With v2-sregTM, we obtain for a (100)-oriented surface of intermetallic SrRh2Al2 (space group P4/nmm) (8.6 Å slab) a vacuum work function of 3.72 eV.
With DFT (LDA), we obtain for a (110)-oriented surface of intermetallic TiNbMoZn (space group P4mm) (6.9 Å slab) a vacuum work function of 4.28 eV.
With DFT-r2SCAN, we obtain for a film, in (001) orientation, of niobium germanide NbGe (thickness ≈ 10 Å, Ti substituted for the outermost Nb) a vacuum work function of 4.02 eV.
Calculations on a (110)-oriented surface of intermetallic Sc5RhAu4 (space group P4/mmm) (7.0 Å slab) with DFT-PBEsol yield a vacuum work function of 3.65 eV.
With DFT-HSE06, we obtain for the (10-10) surface of Zr3PtCu2Al3 (space group P-62m) (5.7 Å film) a vacuum work function of 3.16 eV.
Calculations on a (10-10)-oriented surface of intermetallic Zr2Ta3Ir (space group P63/mmc) (9.5 Å slab) with DFT-HSE06 yield a vacuum work function of 3.87 eV.
Calculations on a (100)-oriented surface of intermetallic Ti2Bi (space group I4/mmm) (4.1 Å slab) with DFT-r2SCAN (remark: doubtful: the cells may differ in a second way, such as a distortion that only some of them made, so their differences needn't come from the stated change) yield a vacuum work function of 3.85 eV.
Calculations on a (10-10)-oriented surface of scandium zirconium nitride Sc2Zr3N4 (space group P-3m1) (8.3 Å slab) with DFT-HSE06 yield a vacuum work function of 3.53 eV.
With WC, we obtain for a (11-20)-oriented surface of intermetallic PtPdNi2 (space group R-3m) (8.0 Å slab) a vacuum work function of 4.74 eV.
With DFT-r2SCAN, we obtain for a (10-10)-oriented surface of intermetallic ScCu3Ga2 (space group P63/mmc) (7.2 Å slab) a vacuum work function of 4.40 eV.
With DFT-r2SCAN, we obtain for a (100)-oriented surface of intermetallic RhCo2 (space group P4/nmm) (10.3 Å slab) a vacuum work function of 4.44 eV.
With DFT-HSE06, we obtain for an atomically thin sheet of GeBiTe3 (space group P21/m) (number of layers: 1) a vacuum work function of 5.10 eV.
Calculations on a (110) film of GaGe2Bi (about 8 Å thick, with Sb for the outermost Bi) with DFT-PBEsol yield a vacuum work function of 4.45 eV.
With HSEsol, we obtain for a (10-11)-oriented surface of chromium palladium carbide Cr2Pd2C (space group R-3m) (9.6 Å slab) (remark: doubtful) a vacuum work function of 4.46 eV.
Calculations on a (100)-oriented surface of Y4SiSe3 (space group I4/mmm) (11.4 Å slab) with DFT-PBEsol (remark: doubtful) yield a vacuum work function of 3.00 eV.
With DFT-PBEsol, we obtain for a (11-20)-oriented surface of hafnium zirconium bismuth antimonide HfZrBiSb (space group P-3m1) (10.3 Å slab) a vacuum work function of 4.01 eV.